DFT results

Q: What does VASP (PBEsol) with Borisov's relation give for Al with 0.1% Y, 200 nm grains and Σ5(310) boundaries?
A: The activation energy for host-metal diffusion in the solute-covered grain boundary is 1.30 eV, the residual solute concentration in the matrix is 0.036 at%, the energy change upon segregation ΔE_seg is -1.34 eV and the log10 lifetime (h) is 3.61.

Task: estimate the VASP (PBEsol) with Borisov's relation result for Al_(1−x)Y_x (x = 0.155%) with 120 nm crystallites and Σ5(310) grain boundaries.
Answer: activation energy for host-metal diffusion in the solute-covered grain boundary 1.30 eV, residual solute concentration in the matrix 0.049 at%, energy change upon segregation ΔE_seg -1.34 eV and log10 lifetime (h) 3.61

Task: estimate the VASP (PBEsol) with Borisov's relation result for Cu_(1−x)In_x (x = 0.11%) with 200 nm crystallites and Σ5(310) grain boundaries.
Answer: activation energy for host-metal diffusion in the solute-covered grain boundary 1.07 eV, residual solute concentration in the matrix 0.054 at%, energy change upon segregation ΔE_seg -0.925 eV and log10 lifetime (h) 2.96

Q: What does PBE saddle and defect formation energies give for Al_(1−x)Ca_x (x = 0.23%) with 45 nm crystallites and Σ5(310) grain boundaries?
A: The activation energy for host-metal diffusion in the solute-covered grain boundary is 0.984 eV.

Task: estimate the DFT code (PBE) with saddles result for Cu with 0.09% Zr, 200 nm grains and Σ5(100) twist boundaries.
Answer: activation energy for host-metal diffusion in the solute-covered grain boundary 1.07 eV, residual solute concentration in the matrix 0.054 at%, energy change upon segregation ΔE_seg -0.913 eV and log10 lifetime (h) 4.22

Task: estimate the PBE saddle and defect formation energies result for Al_(1−x)Ca_x (x = 0.11%) with 200 nm crystallites and Σ5(310) grain boundaries.
Answer: activation energy for host-metal diffusion in the solute-covered grain boundary 0.984 eV

Task: estimate the PBE result for copper alloyed with 0.05% niobium (Σ5(100) twist GBs, grain size d = 200 nm).
Answer: activation energy for host-metal diffusion in the solute-covered grain boundary 1.18 eV and energy change upon segregation ΔE_seg -0.712 eV

Task: estimate the VASP (PBEsol) with Borisov's relation result for Al with 0.15% Ca, 200 nm grains and Σ5(310) boundaries.
Answer: activation energy for host-metal diffusion in the solute-covered grain boundary 1.31 eV, residual solute concentration in the matrix 0.086 at%, energy change upon segregation ΔE_seg -1.36 eV and log10 lifetime (h) 3.61